First-principles data

HSE06 hybrid DFT run on zinc-blende ZnS (space group #216), vanadium dopant on a zinc site finished: V–S nearest-neighbour bond length for charge +1 = 2.31 Å, off-center displacement of V (charge state +1) = 0.04 Å, V–S nearest-neighbour bond length for charge 0 = 2.39 Å, off-center displacement of V (charge state 0) = 0.12 Å